First-principles data

compound	space group	case	functional	remark	result
TiMg7Cu16O32	C2	-	r2SCAN+U	the magnetic order is undecided	magnetic moment 0.04 μB per atom
Mg3Co3(AsO4)4	P21/c	-	r2SCAN+U	-	volume 12.1 Å³ per atom
Ni12Ca2Si7	P-6	-	RPBE	-	adsorption energy of N by RPBE -0.46 eV
Ca3PI3	I4132	-	PBEsol, at the ground state's structure	-	estimated depth of Ce³⁺'s 5d level below the conduction band 0.62 eV
Be16Zn15CdTe32(211)	I-4m2	-	DFT (r2SCAN)	-	surface energy 0.53 J/m²
strontium gallium tantalate	I4/m	-	derived from HSE06, and from the study of doping limits (r2SCAN, against HSE06's band edges)	-	span between the two doping limits 2.67 eV
La2Rh4SnSb3	P-4m2	-	DFT (r2SCAN)	the magnetic order is undecided	magnetic moment 0.08 μB per atom
AgCa2Sr	Cmcm	-	DFT (r2SCAN)	-	theoretical band gap 0.00 eV
In3Au(120)	P42/n	-	DFT (r2SCAN)	-	work function 3.98 eV
ZrNdSb(001)	I4/mmm	-	DFT-PBEsol	-	work function 2.45 eV
In2TeS5	P1	-	r2SCAN+rVV10	-	depth of the self-trapped hole's level 0.85 eV; hole self-trapping energy 0.34 eV
Ta2ScC3	C2/m	-	DFT (r2SCAN)	-	density 10.74 g/cm³; energy above competing phases -15 meV/atom; cohesive energy 7.97 eV/atom; states at Fermi level 0.23 per eV per atom
C2ONSF	Pca21	-	r2SCAN+rVV10	-	theoretical band gap 3.88 eV
CuTi5Sb3	P63/mcm	-	r2SCAN+rVV10	-	shear modulus 80 GPa; Young's modulus 199 GPa
two-layer pseudowollastonite (calcium metasilicate)	-	-	r2SCAN+rVV10	-	elongation of the equilibrium shape 1.25; flatness of the equilibrium shape 1.109; share of the equilibrium shape on its main form of face 26 %; mean surface energy of the equilibrium shape 1.09 J/m²; formation energy of a 5 nm particle -3.186 eV per atom; sphericity of the equilibrium shape 0.91
Rh2Ti2La	I4/mmm	compare: mixture	BEEF-vdW against the same mixture relaxed again	-	energy in BEEF-vdW above the mixture of its competing phases 56 meV per atom